First-principles data

formula  space group  system  method  strain normal to the (0001) plane [%]
alpha-Ti  P63/mmc  +0.5% biaxial strain in the (0001) plane  DFT-PBE  -0.431